Formula  Space group  experimental value  Theory  Remark  ΔH_f [eV/atom]
Y2ScSi6  P6/mmm, #191  -  DFT-HSE06  -  -0.5
Ba3SSe2  P-3m1, #164  -  DFT-PBEsol  -  -2.1
Ca3CuAl3Sn2  P-62m, #189  -  TM  doubtful: it includes the strain energy of another functional's geometry  -0.4
AgSbAsF12  P1  -  HSE06+D3(BJ)  -  -2.0
MnCuGa  P63/mmc, #194  -  MS-PBEl  doubtful: it includes the strain energy of another functional's geometry  -0.2
ordered Ba0.5Sr0.5Au2  P6/mmm, #191  -  DFT-PBEsol  -  -0.7
InGa6Sb5As2  R3m, #160  -  r²SCAN+D3(BJ)  doubtful: it includes the strain energy of another functional's geometry  -0.3
Ti3C  Immm  -  RPA@r²SCAN  -  -0.4
Au4Ca4BiSb3  P-43m, #215  -  DFT-HSE06  -  -0.8
BaInSiF  P4/nmm, #129  -  r²SCAN+D3(BJ)-ATM+SOC  -  -1.7
BeZnCd4S6  Cm, #8  -  MS0  -  -0.8
Hf2S2SeTe  P3m1, #156  -  DFT-HSE06  doubtful: it includes the strain energy of another functional's geometry  -1.5
Rh2PdAl  I4/mmm, #139  -  DFT-PBEsol  -  -0.4
Mn4Ru2Al3Ga3  I4/mmm  -  DFT-HSE06  doubtful: it relaxed to a cell whose proportions differ from the given one's by over 8%  -0.3
Zr2TiC  P-6m2, #187  -  SevenNet-0 (machine-learned potential)  -  -0.4
Mo2N  Pmmn, #59  Mo2N (phase not stated): formation enthalpy -19.5 kcal/mol, or -0.282 eV/atom (298.15 K, combustion calorimetry)  RPA@r²SCAN  -  -0.3